Computed values

* SnGe5Si2 (P3m1), P3m1 order with 30% unlike pairs: r2SCAN ΔE relative to the P3m1 ordered structure (20% unlike pairs) 0.390 meV atom⁻¹
* 2H-copper scandium oxide: MACE-MPA-0 (machine-learned potential) lowest zone-centre optic mode frequency (negative when imaginary) 40.40 cm-1
* lead tellurite (PbTeO3) (P21/m, no. 11), +2% uniaxial strain along [010]: PBEsol (remark: doubtful) electron effective mass m* 0.94 m_e
* Mn3CoNi4 (Cmmm): PBE (remark: doubtful) total magnetic moment per atom 1.84 μB/atom